DFT results

Mg1 Zn1 [P-6m2], +1.5% biaxial strain in the (0001) plane, other dimensions held
functional: DFT-LDA
N(E) within ~0.2 eV of E_F: 0.305 states/eV per atom
average v_F: 11.18 10⁵ m/s
E_strain: 2.831 meV atom⁻¹
average in-plane normal stress (+ tensile, − compressive): 1.720 GPa

Ge1 Ni2 Si1 [P2_1], -1.6% biaxial strain in the (001) plane
functional: DFT (PBE)
N(E) within ~0.2 eV of E_F: 0.372 states/eV per atom